Simulation summary

Ca5GaCl5 (C2/m) / r2SCAN+rVV10 / mh* along b 0.51 m₀ / effective mass of holes at 13° to the bc-plane normal 1.3 m₀ / hole effective mass mh* at 13° from [001] 4.7 m₀
thio-LISICON Li4GeS4 / r2SCAN / c-axis hole mass mh,c 0.98 m₀ / mh* along b 1.7 m₀ / a-axis hole effective mass 4.3 m₀
CoSb3(PO4)6 (P1) / r2SCAN+U / effective hole mass 7° away from the [11−1] direction 12 m₀ / hole effective mass mh* at 17° from [001] 22 m₀
Tl2Cu2USe4 (C2/m) / r2SCAN+rVV10 / mh* along b 0.45 m₀ / c-axis hole mass mh,c 5.6 m₀
AgZn3(CO3)4 (C2) / r2SCAN / effective hole mass 12° away from the [10−1] direction 2.6 m₀ / mh* along b 3.6 m₀ / effective hole mass mh parallel to [101] 8.8 m₀
Na2CeCuCl8 (P-1) / r2SCAN+rVV10 / hole effective mass mh* at 18° from the b* axis 8.4 m₀ / hole effective mass mh* normal to the (001) plane 20 m₀ / effective mass of holes at 17° to the a-axis 29 m₀
CaVF7 (P21/m) / r2SCAN / mh* along b 8.8 m₀ / effective hole mass 20° away from the [10−1] direction 9.4 m₀ / effective hole mass 5° away from the [101] direction 11 m₀
Na3Co2MnO6 (C2/m) / r2SCAN+U / effective mass of holes at 7° to the a-axis 9.9 m₀ / mh* along b 17 m₀ / effective hole mass along a direction tilted 7° from the normal to the a–b plane 40 m₀
K2Li2HfSe4 (C2/m) / r2SCAN / mh* along b 0.30 m₀ / effective mass of holes at 2° to the a-axis 1.5 m₀ / effective hole mass along a direction tilted 2° from the normal to the a–b plane 39 m₀
VSe3 (P21/m) / r2SCAN+rVV10 / mh* along b 0.95 m₀ / hole effective mass mh* at 3° from [001] 1.7 m₀ / effective mass of holes at 3° to the bc-plane normal 7.5 m₀
CaICl (C2/m) / r2SCAN+rVV10 / mh* along b 0.51 m₀ / c-axis hole mass mh,c 9.0 m₀ / hole effective mass along a* 43 m₀
Rb3NaF4 (I4/mmm) / r2SCAN / hole effective mass in the ab plane 11 m₀ / c-axis hole mass mh,c 1.2 m₀